## TiC/2.1 nm HfO$_2$/0.5 nm SiO$_2$ (O-plane vacancies: 3, contact-plane vacancies: 4, 2nd plane: 1 O)
PBEsol results
ideal work of adhesion: 9.39 J m-2

## CoSi2 on Si, type B, 1/3 P in plane 2, doped to 3 × 10²⁰ cm⁻³
PBEsol results
ideal work of adhesion: 3.01 J m-2

## TiN on 1.9 nm HfO2 and 0.7 nm SiO2, cap plane with 3 Zr, oxygen plane with 3 N, contact plane with 4 Mo
PBEsol results
ideal work of adhesion: 7.42 J m-2